DFT results

| Formula | Space group | System | Method | Remark | Work function φ [eV] |
|---|---|---|---|---|---|
| AlZrMg | P-62m | (10-10) slab, 6.8 Å thick | PBEsol | - | 3.87 |
| Al3Pt | Pnma | (110) slab, 7.6 Å thick | r2SCAN | - | 4.24 |
| ordered Rb0.5K2.5As | P3m1 | (11-20) slab, 14.4 Å thick | LDA | doubtful | 2.47 |
| IrLaGe | P63/mmc | (11-20) slab, 4.3 Å thick | r2SCAN | doubtful | 3.26 |
| Mo3Ti5 | P4/mmm | (110) slab, 4.5 Å thick | PBEsol | - | 4.59 |
| Pd6La2P | - | slab model of the (0001) surface, approximately 11 Å thick, indexed in the ordered unit cell, with Ni on the outermost Pd sites | HSE06 | - | 3.80 |
| TiMo2 | P-3m1 | (11-20) surface, 8.8 Å film | HSE06 | - | 4.46 |
| Pd4SrSi4 | - | slab model of the (100) surface, approximately 8 Å thick, indexed in the ordered unit cell, with Ni on the outermost Pd sites | SG4 | - | 4.11 |
| PdBr3 | C2/m | 2D sheet, 3 ML | rVV10 | - | 5.99 |
| PdSrSb | P-6m2 | (11-20) slab, 6.8 Å thick | TASK | - | 3.42 |
| AuPdSb2 | - | slab model of the (10-10) surface, ~15 Å thick, outermost Sb replaced by Sn | HSE06 | - | 4.25 |
| CaScZnGa | - | (110) film, about 7 Å thick, with Mg for the outermost Ca | HSE06 | - | 4.04 |